First-principles data

crystal & case & functional & remark & reduction of the lattice thermal conductivity at 300 K [%] & added thermal resistivity at 300 K [m K/kW] \\
\hline
3C-silicon carbide & point defect Fe$_{i}$, defect charge +2, concentration 1e20 cm⁻³, carrier-phonon scattering not included & r2SCAN + T-matrix and Boltzmann transport & this method missed its lab check on dopants that give free carriers; the defect's scattering is probably a little low; may not be converged in the phonon mesh & 49 & 1.9 \\